Calculated properties

Compound & Symmetry & System & Theory & Remark & Result \\
\hline
a-Ga₂O₃ & - & O atom (neighbours Ga at 1.84 Å (which has 4 O), Ga at 1.88 Å (5 O), Ga at 1.89 Å (4 O)), defect-free quenched configuration #5, spectral broadening 1 eV, measured ZnO peak used as the energy calibration standard & r2SCAN with a full core hole & not checked against measurements; a learned potential made the glass & maximum cross-section σ_max of the 1st of 3 O K-edge absorption peaks 1.30 Mb; O K-edge absorption cross section at the 2nd of 3 peaks 1.29 Mb; oxygen K-edge X-ray absorption cross section at peak 3 of 3 0.35 Mb \\
uncovered (111) face of CoSi₂ with a terminal silicon–cobalt–silicon trilayer & - & C atom (bonded to 3 H and Si; one of 3 alike) of intact adsorbed SiMe3(NMe2), adsorbed at a surface density of 0.91 × 10¹⁴ per cm² & RPBE ΔSCF on r2SCAN+rVV10 geometries & not checked against measurements; the hole is probably overscreened in this small cell & core-level C 1s binding-energy shift (relative to C bonded to 3 H and Si in gaseous SiMe3(NMe2), after adding the adsorbate-free surface's work function) -0.17 eV \\
Si0.5Ge0.5(100), with OH on each dimer's Si and H on its Ge, on alternate sides of the row & - & reacted F2 (split into 2 × F (on Si)), coverage 0.82 per nm² & r2SCAN on r2SCAN+rVV10 geometries & one random arrangement of the alloy; other products may be lower & change in vacuum level on adsorption (after minus before) 0.45 eV \\
β-Ga2O3 (C2/m) with V on 1.67% of the Ga sites (6.3×10²⁰ cm⁻³) & - & periodic array of neutral dopants, site beside 6 O, at the undoped r2SCAN lattice & DFT-r2SCAN & not checked against measurements & average linear lattice strain if the cell were allowed to relax 0.036 %; linear strain along a after variable-cell relaxation 0.021 %; strain along the b axis on full cell relaxation 0.055 %; lattice strain normal to a and b if the cell were freed 0.032 %; ratio of linear lattice strain to dopant concentration, ε/N 0.57 Å³; computed change in E_g due only to the lattice strain from the dopants -0.008 eV \\
a-In–Ga–Zn–O with cation ratio In:Ga:Zn = 1:1:4 & - & O atom (bonded to 1 In and 3 Zn; 3.65 Å from the defect) at an O vacancy with one H 2.9 Å away (charge -1; as H on metal; the missing O was bonded to 4 Zn; the metals nearest to the vacant site are Zn at 1.1 Å, Zn at 1.6 Å, Zn at 2.2 Å, Zn at 3.2 Å and Zn at 3.3 Å) & DFT-r2SCAN & not checked against measurements; a learned potential made the glass; metals trap two of the electrons, and in HSE06 such forms are almost never as stable as charge +1; includes a lasting rearrangement of the glass; without the cell's charged background, about 0.2 eV higher per unit of positive charge; with the core hole its sign may differ & O 1s BE shift (initial state only) vs. mean O BE of the defect-free film -0.16 eV; ΔE_B(O 1s, initial state) with respect to the same site in the defect-free cell -0.03 eV \\
single adatom of Ni at a step of type A (square microfacet) on Re(0001) & - & - & r2SCAN+rVV10 & this method missed its lab check on metal adatoms & E_ads(step foot) relative to the gas-phase atom (negative = exothermic) -5.316 eV \\
step TaI* → Ta* + I* on the Si-terminated TaSi₂(101̄2) surface with a Si precoverage of 15.7 nm⁻² & - & 1.53 nm² of surface per periodic cell & rev-vdW-DF2 & this method puts whole depositions too far uphill; the surface itself rearranges; the layer rearranges into a lower form than its reference; an adsorbed state may be short-lived; the layer is metastable & energy of reaction with all species adsorbed separately 0.66 eV \\
cubic gallium(III) antimonide & - & O atom occupying a Sb lattice site, spin magnetic moments of 0 and 1 μB in charge states +1 and 0, respectively & HISS & one charge is never the lowest (negative U); such values missed their lab check & ΔE_rel at q = +1, initial geometry q = 0 0.44 eV; Huang–Rhys factor on the q = +1 potential energy surface, starting from the q = 0 structure 37; accepting-mode phonon energy ħΩ for charge state +1, along the +1/0 configuration coordinate 12 meV; ΔE_rel at q = 0, initial geometry q = +1 0.20 eV; Huang–Rhys factor on the q = 0 potential energy surface, starting from the q = +1 structure 18; accepting-mode phonon energy ħΩ for charge state 0, along the +1/0 configuration coordinate 11 meV \\
S-decorated regular C-C bond near the interface of SiO₂ on polar 4H-SiC faces, model 4 & - & distance from interface 1 1.1 Å, within 4H-SiC, (0001) Si-face in contact with SiO₂ & DFT-r2SCAN & one site in one model; the defect moves or rebonds away from this site; not checked against measurements & passivation reaction energy (negative if exothermic) exchanging atoms with orthorhombic S8 (Fermi level at mid-gap of 4H-SiC) 1.29 eV; passivation reaction energy (negative if exothermic) from H2S, releasing H2 (Fermi level at mid-gap of 4H-SiC) 1.57 eV \\
clean (101̄0)-oriented AlN surface & - & surface Al atom (bonded to 3 N, and to N of the adsorbate; level with the adsorbate-free surface's top heavy atom; Al-N 1.80 to 1.89 Å, Al-adsorbate N 2.00 Å; one of 3 alike) beside reacted Ta(NMe2)5 (split into C8H24N4Ta (on Al and N) and C2H6N (on Al)), adsorbed at a surface density of 0.59 × 10¹⁴ per cm² & r2SCAN ΔSCF on r2SCAN+rVV10 geometries & its lab check passed, but had no case like this; other products may be lower & binding energy offset of the aluminum 2p3/2 photoemission peak from the substrate's own peak 0.16 eV; initial-state term of ΔE_B(Al 2p3/2) relative to the substrate line 0.11 eV; ΔBE_final(Al 2p3/2) vs. substrate peak 0.05 eV \\
the reaction Al(CH3CH(CH2)CH3)I2* → Al(CH3CH(CH2)CH3)I* + I* on Al/Cu-terminated θ-CuAl2(101) & - & - & rev-vdW-DF2 & this method missed its lab check & activation barrier relative to the adsorbed reactant 0.01 eV; E_TS relative to the gas-phase reactant -1.92 eV \\
tantalum-doped α-Ga₂O₃ (R-3c), 3.12% Ga-site substitution, 1.3×10²¹ cm⁻³ & - & dopants neutral and periodically arranged, cell fixed at undoped r2SCAN, Wyckoff site symmetry 1, no SOC & DFT-r2SCAN & the same calculation in HSE06 missed its lab check; another form is close in energy, and other methods may prefer it & computed dopant-induced band-gap change ΔE_g between host-derived band edges 0.098 eV \\
Cu (copper) & #225 & (100) cleavage through a layer of substitutional S on Cu sites, S areal density 3.92 nm⁻², i.e. 1 per 4 in-plane primitive cells, uncharged cell, interlayer spacing 1.79 Å at the cut & r2SCAN+rVV10 on r2SCAN geometries & not checked against measurements & change in the work of rigid separation from the pure host value, per sulfur atom -1.39 eV; σ_max of the rigid traction–separation curve (estimated at the r²SCAN peak position) 19.0 GPa; relative change in peak traction compared with the pure crystal, estimated at the r2SCAN peak opening -24.9 % \\
Mn segregant at the N-terminated Rh(111)/TiN(111) coincidence interface & - & substituting on the most compressed Rh site, one solute atom per 1.00 nm², matched at 16:13 surface cells, rotated by 13.9°, TiN strained by -0.4% and -0.4% & DFT-r2SCAN & not checked against measurements; an idealized interface, with no sites tried inside the TiN & dopant or impurity segregation energy, bulk Rh substitutional site as zero (negative if trapped) -0.58 eV \\
cubic yttrium sesquioxide & - & Ge atom occupying an Y lattice site complexed with a N atom occupying an O lattice site, charge -2, C1 symmetry, local vibrational mode: the only one, mainly a stretch of Ge-N & DFT-r2SCAN & its lab check passed, but had no case like this & harmonic vibrational frequency 701 cm-1; ν̃_harm (¹⁴N → ¹⁵N at the defect's N) 682 cm-1 \\
solid Fe(C17H29)(C7H19Si2) (C17H29 has SMILES CC(C)(C)c1cc(C(C)(C)C)[c-](C(C)(C)C)c1, C7H19Si2 has SMILES C[Si](C)(C)[CH-][Si](C)(C)C) & - & molecular crystal, space group P21/c, 4 formula units per primitive cell & PBE0-D4//rev-vdW-DF2 & the same calculation in rev-vdW-DF2 missed its lab check on differences between like compounds & magnitude of the static lattice energy (vibrations neglected) 116.0 kJ mol⁻¹; sublimation enthalpy at 298 K from the static energy with a −2RT correction 111.1 kJ mol⁻¹; van der Waals (D4) contribution to the static-lattice sublimation energy 139.3 kJ mol⁻¹ \\
Ba/Ta co-substituted Pca2₁ HfO₂ (Ba on 3.12% of cation sites, Ta on 6.25% of cation sites) & - & fully relaxed, one Hf₂₉Ta₂BaO₆₄ SQS, uniform switching through the tetragonal P4_2/nmc structure & r2SCAN+rVV10 & - & V_TS per cation 33.62 Å³; computed E_g (at the transition state) 4.27 eV \\
a-In–Ga–Zn–O with cation ratio In:Ga:Zn = 1:2:1 & - & O atom (bonded to 1 Ga and 3 Zn at 1.88 to 2.11 Å), quenched structure 6, no defects & DFT-r2SCAN & such values missed their lab check; a learned potential made the glass & ¹⁷O NMR quadrupolar coupling parameter C_Q 4.91 MHz; quadrupole asymmetry parameter η 0.66 \\
the reaction Si2H6* → SiH3SiH2* + H* on Ir(211) precovered with 1.6 acac per nm² & - & 1.82 nm² cell, acac: acetylacetonate & harmonic transition-state theory on r2SCAN+rVV10//rev-vdW-DF2 & the same calculation in rev-vdW-DF2 missed its lab check on clean surfaces' barriers; it may split as it lands; the layer has a lower arrangement that the search missed; the search may have missed a lower arrangement of the layer; the saddle is mainly another motion than the bond's breaking; may be too fast, as any rise to the separated fragments isn't counted; a reactant or product has no intact minimum & log10 k_f(200 °C) in s⁻¹ 12.3; log10 k_f(300 °C) in s⁻¹ 12.3; log10 k_f(400 °C) in s⁻¹ 12.3 \\
single Se atom on free-standing 1L h-BN with a four-atom vacancy of one B plus its three first neighbours & - & - & r2SCAN+rVV10 & bonds of the sheet break open; only between two bound sites, not for getting free; leaving the opening costs more & ΔE_ZPE for permeation through the sheet, starting from the adsorption site 0.00 eV \\
reaction Ru(C6H6)(tmm)* → Ru(tmm)* + C6H6* on Ru(0001) precovered with 7.5 CO per nm² & - & 1.59 nm² cell, tmm: trimethylenemethane & harmonic transition-state theory on RPBE//rev-vdW-DF2 & DFT didn't follow the whole path; may be too fast, as any rise to the separated fragments isn't counted; the reactant is unbound in this method, so this means little & log10 k_f(200 °C) in s⁻¹ 2.7; log10 k_f(300 °C) in s⁻¹ 4.4; log10 k_f(400 °C) in s⁻¹ 5.7 \\
Ca and Nb co-doped wurtzite GaN (8.33% and 4.17% of cation sites, respectively) & - & zero stress, one Ga₄₂Ca₄Nb₂N₄₈ special quasirandom structure (SQS) & r2SCAN+rVV10 & - & V/N_cation 23.73 Å³; axial ratio c/a 1.611; mean dimensionless internal parameter, u 0.3792 \\
rocksalt-structured GaN with 16.7% of its cation sites taken by Be and 16.7% by Zr & - & zero stress, one Ga₃₂Be₈Zr₈N₄₈ special quasirandom structure (SQS) & r2SCAN+rVV10 & - & N effective coordination number 4.1; average first-shell bond length of N 1.988 Å \\
near-interface N_O plus H in an a-HfO₂/a-In₂O₃ stack & - & 5.5 angstroms inside the In₂O₃ (amorphous) from interface 1 & DFT-HSE06 & one site in one model & total spin magnetic moment (q = +2) 0.00 μ_B \\
amorphous gallium zinc oxide with an atomic Ga:Zn ratio of 2:1 & - & O atom (of those within 4 Å) whose 1s level changes most at an O vacancy (charge 0) & LAK with a full core hole on r2SCAN geometries & such values missed their lab check; a learned potential made the glass; some sites include a lasting rearrangement of the glass & onset energy E_onset of the O K absorption edge at 0.25 Mb (average of 32 site values, 1 eV broadening, calibrated against the measured ZnO peak) 532.27 eV; minimum O K-edge absorption onset over 32 sites (cross-section threshold 0.25 Mb, 1 eV broadening, calibrated to the measured ZnO peak) 531.24 eV; maximum O K-edge absorption onset over 32 sites (cross-section threshold 0.25 Mb, 1 eV broadening, calibrated to the measured ZnO peak) 533.14 eV; spread (1 s.d.) of the X-ray absorption onset at the oxygen K edge among 32 sites 0.48 eV; ⟨E_onset⟩ of O K-edge XAS over the 11 sites bound to 2 Ga and 1 Zn (σ = 0.25 Mb, 1 eV smearing, energy scale set by the measured ZnO peak) 532.12 eV; site-averaged O K-edge XANES onset energy (13 sites with 3 Ga nearest neighbors, 0.25 Mb cross-section criterion, 1 eV broadening, energy scale aligned with the measured ZnO peak) 532.54 eV \\
amorphous In-Ga-Zn oxide (In:Ga:Zn = 10:1:1) & - & O atom (bonded to 3 In; 3.60 Å from the defect) at an O vacancy (charge +2; the missing O was bonded to 2 In and 1 Ga; nearest metals Ga at 2.1 Å, In at 2.4 Å, In at 2.4 Å, Zn at 2.9 Å and In at 3.5 Å) & DFT-r2SCAN & such values missed their lab check; a learned potential made the glass & ¹⁷O NMR quadrupolar coupling parameter C_Q 2.57 MHz; quadrupole asymmetry parameter η 0.53 \\
amorphous indium gallium oxide with an atomic In:Ga ratio of 1:1 & - & O atom (bonded to 2 In and 1 Ga at 2.00 to 2.13 Å), quenched structure 7, no defects & DFT-r2SCAN & such values missed their lab check; a learned potential made the glass & ¹⁷O NMR quadrupolar coupling parameter C_Q 3.69 MHz; quadrupole asymmetry parameter η 0.50 \\
a-InGaZnO₄ & - & In atom (bonded to 6 O; 3.73 Å from the defect) at an O vacancy with one H 2.7 Å away (charge -1; as H on metal; the missing O was bonded to 1 In and 2 Zn; the metals nearest to the vacant site are Zn at 1.2 Å, Zn at 1.8 Å, In at 2.3 Å, Ga at 2.9 Å and Ga at 2.9 Å) & LAK on r2SCAN geometries & such values missed their lab check, which had only other elements; a learned potential made the glass; metals trap two of the electrons, and in HSE06 such forms are almost never as stable as charge +1; the sign means little, as η is near 1 & quadrupole coupling constant C_Q of ¹¹⁵In -295 MHz \\
gaseous SiMe3(Me-amd) & - & name: (N,N'-dimethylacetamidinato)trimethylsilane & binary-encounter-Bethe (BEB) theory on Hartree-Fock orbitals with an ωB97M-V threshold & this method missed its lab check & maximum total electron ionization cross section σ_max 26.0 Å² \\
BCl₃ + GeH₂ → BCl₂GeH₂Cl (insertion, gas phase) & - & - & r2SCAN-D4//ωB97X-D3(BJ) & - & ΔH_rxn at 298 K -159.9 kJ mol⁻¹ \\
a-In–Ga–Zn–O with cation ratio In:Ga:Zn = 5:1:6 & - & O atom (bonded to 3 In; 3.77 Å from the defect) at interstitial H (charge +1; as a hydroxyl; nearest metals Ga at 2.4 Å, In at 2.6 Å, Zn at 2.9 Å, In at 3.1 Å and In at 3.2 Å) & HSE06 on r2SCAN geometries & such values missed their lab check; a learned potential made the glass & ¹⁷O NMR quadrupolar coupling parameter C_Q 5.79 MHz \\
amorphous Ga-Zn oxide (Ga:Zn = 1:2) & - & O vacancy with one H 2.1 Å away (charge 0; as H on metal; the missing O was bonded to 1 Ga and 3 Zn; the metals nearest to the vacant site are Ga at 1.7 Å, Zn at 2.1 Å, Zn at 2.4 Å, Zn at 2.4 Å and Zn at 3.3 Å) & HSE06 on r2SCAN geometries & not checked against measurements; a learned potential made the glass; it may ionize in a larger cell; this form is never the stable one in HSE06 & rms width of the whole ESR spectrum from In, Ga and H hyperfine coupling 118.2 mT; second-moment width √M_2 of the full In, Ga and H ESR hyperfine envelope omitting the nucleus with the largest share of M_2 4.7 mT; normalized participation ratio of the spin density (~160-atom cell) 0.031 \\